Simulation summary

* ordered In0.5Ga0.5As0.5P0.5 (space group R3m): r²SCAN net spin moment 0.00 μ_B/atom
* CsMgPO4 (space group Pnma): HSE calculated E_g 6.29 eV
* Sr6LaMn(BO3)6 (space group P-1): r²SCAN+U B_0 76 GPa
* mullite-type Bi2Fe4O9, double counting: following, kelvin: 600: PBEsol+DMFT at 600 K magnetic-ion contribution to the states at the poorer edge of the DMFT gap (0 if there is no gap or a wide band sets it) 6 %
* ErCu2In (space group Fm-3m), (211)-oriented surface: r²SCAN surface energy γ 1.42 J/m²
* chalcopyrite MgSiAs2 (space group I-42d): r²SCAN with independent particles and HSE06's gap, at long wavelengths independent-particle birefringence Δn in the long-wavelength limit 0.034, long-wavelength refractive index (IPA) 2.93
* ScTi5N4 (space group C2/m): r²SCAN ρ(300 K) for 8 nm × 8 nm wire (r2SCAN, SOC-corrected where applicable) 30.8 μΩ-cm, r2SCAN Drude scattering time τ of electrons at 300 K, including any SOC correction 13.1 fs, electrical resistivity due to phonon scattering at 77 K in the Ziman approximation, using r2SCAN with any correction for spin-orbit interaction 2.91 μΩ-cm, unscreened plasma frequency (r2SCAN, spin-orbit corrected where applicable) 3.06 eV, temperature coefficient of the phonon-limited resistivity at 300 K (r2SCAN, with any spin-orbit correction) 0.451 % per K, resistivity anisotropy ρ_max/ρ_min 3.44
* Cr2B3 (space group Cmcm), (131) surface: r²SCAN surface energy γ 2.35 J/m²